Computed values

DD-PBE0 on HSE06 geometries run on α-gallium(III) nitride, F–F complex (F_{i}–F_{i}), charge -1, spin 1/2, about Cs symmetry, nucleus: Ga with 4 N at 1.96 to 1.97 Å, 1.96 Å from the atom with the most spin (remark: the isotropic part lacks core polarization) finished: Fermi contact term for ⁶⁹Ga = -49.2 MHz, dipolar hyperfine coupling T(⁶⁹Ga) (A∥ = A_iso + 2T) = 0.80 MHz